Calculated properties

| crystal | symmetry | system | theory | remark | result |
|---|---|---|---|---|---|
| ZrGe | P63/mmc | - | r2SCAN meta-GGA | - | volume 21 Å^3/atom |
| BaAu₂SiS₃Se | C2, monoclinic | C2 order with 50% unlike pairs | r2SCAN meta-GGA | - | calculated band gap 1.3 eV |
| DyRbSe₂ | R-3m, rhombohedral | - | DFT (PBEsol) | - | mean Fermi velocity ⟨vF⟩ 0.439 10⁵ m/s; electron spin polarization in an energy window around EF -99.68 %; maximum site-projected spin moment 4.799 μB |
| GeAs₂Te₄ | R-3m, rhombohedral | R-3m order with 20% unlike pairs | MACE-MPA-0 (machine-learned potential) | doubtful: it includes the strain energy of another functional's geometry | energy relative to the R-3m ordering with 40% unlike pairs 4.508 meV atom⁻¹ |
| digallium pentatelluride | I4/m, tetragonal | - | AM05 | - | me* 0.16 m0 |
| HfAlN | P4/nmm, tetragonal | - | BEEF-vdW | - | softest optical mode frequency at q = 0 (negative if unstable) 113.5 cm⁻¹ |
| MnAl2Si | P63/mmc | - | PBEsol+DMFT | - | maximum dynamically screened moment of a d shell in the paramagnetic state 0.237 μB; max. instantaneous d moment 1.826 μB; ratio of the quasiparticle effective mass to the band mass 1.271 |
| PdNb₂S₆ | C2/m, monoclinic | +2.4% biaxial strain in the (010) plane | r2SCAN meta-GGA | - | electronic density of states near the Fermi level (within about 0.2 eV) 0.153 states/eV per atom |
| HfTiCu₃ | P4mm, tetragonal | - | PET-OMat-S (machine-learned potential) | - | formation enthalpy -0.1 eV atom⁻¹ |
| Sn₃Si₂C₃ | Fmm2, orthorhombic | on the lattice of Ge3Si2C3 | DFT (PBEsol) | - | average distance from each atom to its closest neighbor 1.955 Å; avg. NN distance at the Sn site (4 neighbors) 2.263 Å |
| TlFeSi₃O₈ | P-1, triclinic | - | PBE+U | - | net magnetic moment μ 0.0 μB/atom |
| Ag₂CuAl | P4/mmm, tetragonal | - | r2SCAN meta-GGA | - | Debye characteristic temperature from elastic data 276.6 K |
| Cd₄Hg₂SeTe₅ | Cm, monoclinic | at 3 GPa | r2SCAN meta-GGA | - | calculated band gap 0.6 eV |
| γ′-TaCo₃ | - | - | rSCAN | - | electronic density of states near the Fermi level (within about 0.2 eV) 0.734 states/eV per atom; mean Fermi velocity ⟨vF⟩ 2.920 10⁵ m/s |
| MnCo₄Ga₃ | Pmmm, orthorhombic | +2.4% biaxial strain in the (100) plane | PBEsol+DMFT | - | maximum dynamically screened moment of a d shell in the paramagnetic state 3.413 μB; max. instantaneous d moment 3.602 μB |
| zinc aluminate spinel | Fd-3m, cubic | -0.5% uniaxial strain along [110] | vdW-DF2 | - | calculated band gap 4.4 eV |